Simulation summary

compound  system  method  remark  result
low-density amorphous InGaZnO4 (5.24 g/cm³)  In atom (bonded to 6 O at 2.10 to 2.33 Å), defect-free quenched configuration #2  HSE06 on r²SCAN geometries  such values missed their lab check, which had only other elements; a learned potential made the glass; the sign means little, as η is near 1  ¹¹⁵In NMR quadrupolar coupling parameter C_Q 57 MHz
amorphous InGaO_x (In/Ga = 3/1)  In atom (bonded to 5 O; to 6 O without the defect; 2.64 Å from the defect) at interstitial H (charge -1; as a hydroxyl; nearest metals In at 2.6 Å, In at 2.6 Å, In at 2.7 Å, Ga at 2.8 Å and Ga at 2.9 Å)  r²SCAN  such values missed their lab check, which had only other elements; a learned potential made the glass; it may ionize in a larger cell; metals trap two of the electrons, and in HSE06 such forms are almost never as stable as charge +1  ¹¹⁵In NMR quadrupolar coupling parameter C_Q 121 MHz; electric-field-gradient (EFG) asymmetry η 0.67
amorphous multicomponent oxide with In, Ga and Zn cations in a mole ratio of 2:1:1  In atom (with a share of the trapped electrons; neighbours O at 2.15 and 2.55 Å; H at 2.34 Å; nearest metal Zn at 2.95 Å; 2.34 Å from the defect) at an O vacancy holding one H (charge -1; as H on metal; the missing O was bonded to 1 In, 1 Ga and 1 Zn; nearest metals In at 2.2 Å, In at 2.6 Å, Ga at 3.3 Å, Zn at 3.6 Å and Ga at 3.8 Å)  HSE06 on r²SCAN geometries  such values missed their lab check, which had only other elements; a learned potential made the glass; it may ionize in a larger cell; metals trap two of the electrons, and in HSE06 such forms are almost never as stable as charge +1; includes a lasting rearrangement of the glass  ¹¹⁵In NMR quadrupolar coupling parameter C_Q -391 MHz; electric-field-gradient (EFG) asymmetry η 0.08
In2O3 in the amorphous state  In atom (bonded to 6 O; 3.93 Å from the defect) at an O vacancy holding two H (charge 0; as two H on metals; the missing O was bonded to 4 In; nearest metals In at 2.0 Å, In at 2.1 Å, In at 2.9 Å, In at 3.2 Å and In at 3.6 Å)  LAK on r²SCAN geometries  such values missed their lab check, which had only other elements; a learned potential made the glass; the structure isn't a minimum in HSE06  ¹¹⁵In NMR quadrupolar coupling parameter C_Q -183 MHz
amorphous InZnO_x (In/Zn = 1/2)  In atom (bonded to 6 O; 3.90 Å from the defect) at an O vacancy holding one H (charge +1; as H on metal; the missing O was bonded to 1 In and 2 Zn; nearest metals Zn at 1.9 Å, In at 2.0 Å, Zn at 2.0 Å, In at 3.2 Å and Zn at 3.3 Å)  r²SCAN  such values missed their lab check, which had only other elements; a learned potential made the glass  ¹¹⁵In NMR quadrupolar coupling parameter C_Q -119 MHz; electric-field-gradient (EFG) asymmetry η 0.74
amorphous multicomponent oxide with In, Ga and Zn cations in a mole ratio of 2:2:1  In atom (bonded to 5 O at 2.05 to 2.25 Å), defect-free quenched configuration #6  LAK on r²SCAN geometries  such values missed their lab check, which had only other elements; a learned potential made the glass  ¹¹⁵In NMR quadrupolar coupling parameter C_Q 394 MHz